{"compound": "bare RuO2(110)", "system": "reaction NH3 → NH2* + H* (dissociative adsorption), 1.18 nm² cell", "method": "r²SCAN+rVV10", "remark": "this method missed its lab check on barriers; r2SCAN+rVV10's magnetism here may be an artefact", "activation barrier (from the adsorbed state) [eV]": 0.60, "transition-state energy (relative to the separated reactants) [eV]": -1.34, "reverse barrier [eV]": 0.05}
{"compound": "clean Si(001)-(2×1) surface", "system": "reaction AlCl3(g) → AlCl2* + Cl* (dissociative adsorption; the two halves go to the two atoms of one dimer) at whichever two nearby dimer atoms give the lowest path (bare Si and bare Si), A_cell = 2.36 nm²", "method": "HSE06-D3(BJ)//r²SCAN+rVV10", "remark": "r2SCAN+rVV10 missed its lab check on barriers; the saddle may be that of another motion", "activation barrier (from the adsorbed state) [eV]": 0.21, "transition-state energy (relative to the separated reactants) [eV]": -2.13, "reverse barrier [eV]": 0.03}
{"compound": "bare InAs(110)", "system": "etch step (*AsH)(*Cl)InCl2 → the surface without it + InCl3(g) (InCl3 leaving; once the site has reacted with 3 HCl), 1.57 nm² cell", "method": "HSE06-D3(BJ)//r²SCAN+rVV10", "remark": "not checked against measurements; it's only for a move to another site; the saddle may be that of another motion", "activation barrier [eV]": 0.64, "reverse barrier (from the adsorbed products) [eV]": 0.64, "overall barrier (largest rise from any state to a later one, desorption included) [eV]": 2.05}
{"compound": "adsorbate-free rutile SnO2(110)", "system": "etch step Br2(g) → Br (on 1 O) + Br (on 1 Sn) (Br2 breaking its Br-Br bond), A_cell = 1.29 nm²", "method": "RPBE//r²SCAN+rVV10", "remark": "not checked against measurements; may be too low, as electrons may enter the slab's coarsely sampled conduction band; sensitive to the slab's thickness", "activation barrier (from the adsorbed state) [eV]": 0.59, "transition-state energy (relative to the separated reactants) [eV]": 0.40, "reverse barrier [eV]": 0.45}
{"compound": "θ-TaN(0001), with a full layer of NH in the places of the next N", "system": "reaction N-Ta(NtBu)(NEt2)2* + NH2 → N-Ta(NtBu)(NEt2)(NEtCHMe)* + NH3 (hydrogen abstraction by a radical; following N-H* + Ta(NtBu)(NEt2)3 → N-Ta(NtBu)(NEt2)2* + HNEt2; the grafted Ta is bonded to one N of the surface), 0.89 nm² cell", "method": "rev-vdW-DF2//r²SCAN+rVV10", "remark": "not checked against measurements; its electronic state is in doubt", "activation barrier (from the adsorbed state) [eV]": 0.02, "reverse barrier (from the adsorbed products) [eV]": 1.00}
{"compound": "hydroxylated α-Al2O3(0001), with 15.3 bridging OH per nm²", "system": "reaction O-H* + Pt(acac)2 → O-Pt(acac)* + Hacac (first ligand exchange), 1.37 nm² cell", "method": "rev-vdW-DF2//r²SCAN+rVV10", "remark": "r2SCAN+rVV10 missed its lab check on barriers", "activation barrier (from the adsorbed state) [eV]": 2.09, "transition-state energy (relative to the separated reactants) [eV]": 0.72, "reverse barrier (from an intermediate) [eV]": 0.78, "overall barrier (largest rise from any state to a later one, desorption included) [eV]": 2.09}
{"compound": "hydrogenated amorphous silicon (a-Si:H) containing 10% hydrogen (H12Si108 supercell)", "system": "reaction Si-H + CH3OH → Si-OCH3 + H2 of one molecule with one Si-H bond, cleaving one typical 1.5 Å bond, attacked Si center with r_Si–H = 1.50 Å and r_Si–Si = 2.33/2.35/2.48 Å, leaving H coordinated by 1 Si", "method": "r²SCAN+rVV10", "remark": "barely checked against measurements; a learned potential made the glass; other bonds change too; probably about 0.2 eV too low, to judge by coupled cluster on molecules; the highest of 2 saddles", "activation barrier (from the molecule's lowest state beside the bond) [eV]": 2.36}
{"compound": "otherwise clean silicon (001) surface with (2×1) terraces separated by rebonded SB steps", "system": "reaction Br* + H* → HBr(g) (recombinative desorption) at the two atoms of the upper terrace's last dimer (Ge-Br and Ge-H), in-plane supercell area 4.73 nm²", "method": "r²SCAN+rVV10", "remark": "this method missed its lab check on barriers; a structure isn't fully relaxed; no saddle was found; the steps were kept buckled, though a level form with spins is lower in some methods", "activation barrier [eV]": 2.12}